DFT results

Q: What does r2SCAN on HSE06 geometries give for the C interstitial in alpha-alumina (space group R-3c, No. 167) (charge +3, spin 1/2, about C1 symmetry, nucleus: O with 1 C at 1.36 Å and 3 Al at 1.91 to 2.17 Å, 1.36 Å from the atom with the most spin) (remark: a lower, rearranged state exists)?
A: The quadrupole coupling eQVzz/h of ¹⁷O is -7.57 MHz and the net spin on the atom (in its Voronoi cell) is 0.075 electrons.

Q: What does r2SCAN on HSE06 geometries give for an O vacancy defect in quartz (silica) (space group P3₂21, No. 154) (charge -1, spin 1/2, about C1 symmetry, nucleus: O with 2 Si at 1.60 to 1.62 Å, 3.74 Å from the atom with the most spin) (remark: a lower, rearranged state exists)?
A: The quadrupole coupling eQVzz/h of ¹⁷O is -5.32 MHz and the net spin on the atom (in its Voronoi cell) is 0.018 electrons.